Simulation summary

[r2SCAN+SOC] B2 NiMn (Pm-3m, cubic), +4.5% [111] uniaxial strain, lateral dimensions fixed: magnetization M = 2.42 Bohr magnetons per atom
[HISS+SOC] Ti3Zr (P-6m2, hexagonal): N(E) within ~0.2 eV of E_F = 0.494 states/eV per atom, average Fermi velocity = 4.308 10⁵ m/s
[r2SCAN] CaMg2Te3 (Cmcm, orthorhombic): harmonic mean of the directional hole effective masses = 0.356 m_0
[r2SCAN] LuScSe2 (P4/mmm, tetragonal): atomic volume = 21.3 Å³ per atom
[PBEsol] AgAlSe2 (silver aluminum selenide) (P-4m2, tetragonal), ε_biax = +1.5% in the (001) plane: lowest optical phonon frequency at Γ (imaginary shown as negative) = 45.92 cm^-1, κ_L along the c axis at room temperature = 1.320 W/m·K
[PET-OMat-S (machine-learned potential)] Ta6CN5 (P-6m2): lowest optical phonon frequency at Γ (imaginary shown as negative) = 63.12 cm^-1
[HSE06+D3(BJ)] SbI3Br2Cl6 (P-1, triclinic), external pressure of 4.5 GPa: atomic volume = 25.6 Å³ per atom
[MS2] LiZrIrSn (F-43m): harmonic mean of the directional hole effective masses = 0.655 m_0